Computed values

Crystal	Symmetry	Theory	Drude plasma energy ħΩ_p [eV]	rms electron group velocity at EF [×10⁵ m/s]	Bulk resistivity × electron mean free path [×10⁻¹⁶ Ω m²]	Minimum plasma frequency [eV]	Maximum plasma energy ħω_p [eV]	Electrical resistivity times electron mean free path (ρ·λ) for transport along the best axis [×10⁻¹⁶ Ω m²]
trigonal TiNb3C2As2	No. 156	r2SCAN meta-GGA	3.98	5.73	18.5	3.81	4.30	16.0
monoclinic BaPt2BiAs (barium platinum bismuth arsenide)	No. 11	r2SCAN meta-GGA	3.45	4.10	19.2	2.52	4.24	12.5
rhombohedral Sr2Mg3Zn intermetallic	No. 166	r2SCAN meta-GGA	4.49	5.35	14.7	4.46	4.56	14.5
tetragonal Y2MgSnN (yttrium magnesium tin nitride)	No. 123	r2SCAN meta-GGA	3.73	5.30	19.1	3.66	3.87	18.3
monoclinic Co2Ni5Rh4 intermetallic	No. 12	r2SCAN meta-GGA	5.56	4.20	8.22	4.42	6.69	5.42
monoclinic YZrTe4 (yttrium zirconium telluride)	No. 10	r²SCAN+rVV10	2.98	5.20	30.8	2.44	3.31	25.4
tetragonal La5Si2Te	No. 140	r2SCAN meta-GGA	2.06	2.76	33.8	2.02	2.14	30.9
Ta3MnB7	Cmcm	r2SCAN meta-GGA	3.69	3.99	15.8	3.49	3.91	14.9